Computed values

Q: What does r2SCAN give for Al on amorphous HfSiO4 (remark: a learned potential made the glass; this method failed a lab check: effective work function on HfO₂)?
A: The effective work function is 3.91 eV.

Task: estimate the r2SCAN result for IrPt on amorphous ZrO2 (remark: a learned potential made the glass; this method failed a lab check: effective work function on HfO₂).
Answer: effective work function 5.04 eV

Task: estimate the r2SCAN result for the OsTi–HfSiO4 interface (remark: a learned potential made the glass; this method failed a lab check: effective work function on HfO₂).
Answer: effective work function 4.02 eV

Task: estimate the r2SCAN result for the BaCu–SiO2 interface (remark: a learned potential made the glass).
Answer: effective work function 2.96 eV, work function of the parted electrode 2.29 eV and unrelaxed work of separation 2.60 J/m²